Simulation summary

amorphous form of InGaZnO4, H atom (of a hydroxyl; nearest O at 0.969 and 2.27 Å; its O has Ga at 1.94 Å (which has 5 O), Zn at 2.25 Å (5 O), In at 2.39 Å (5 O)) at an O vacancy holding two H (charge +2; as one H on metal and a hydroxyl; the missing O was bonded to 3 In and 1 Zn; nearest metals In at 2.0 Å, In at 2.3 Å, In at 2.4 Å, Zn at 2.4 Å and Zn at 3.0 Å) by LAK on r²SCAN geometries (remark: such values missed their lab check, which had only other elements; a learned potential made the glass) → quadrupole coupling C_Q of ²H 0.292 MHz, field-gradient asymmetry η 0.03